| formula | symmetry | system | method | remark | change in fault energy per 1% of sites, estimated for a dilute random solid solution [mJ/m²] |
|---|---|---|---|---|---|
| Ag | Fm-3m | Mg on Ag's site at the intrinsic stacking fault on (111) | r²SCAN (VASP) | this method missed its lab check; no larger than its uncertainty | -0.3 |
| Cu | Fm-3m | Rh on Cu's site at the extrinsic stacking fault on (111) | r2SCAN | this method missed its lab check | 2.1 |
| Al | Fm-3m | Si_Al at the (111) CTB | r²SCAN (VASP) | this method missed its lab check | -1.5 |
| Au | Fm-3m | Mo_Au at the ISF on the (111) plane | r2SCAN | this method missed its lab check | 4.6 |
| Ru | Fm-3m | Nb_Ru at the ISF on the (111) plane | r²SCAN (VASP) | this method missed its lab check | 1.3 |
| Ir | Fm-3m | Si_Ir at the (111) CTB | r2SCAN | this method missed its lab check | -6.9 |
| Rh | Fm-3m | Sc_Rh at the (111) CTB | r2SCAN | this method missed its lab check | -8.4 |
| Pt | Fm-3m | Bi_Pt at the ISF on the (111) plane | r2SCAN | this method missed its lab check | -16.3 |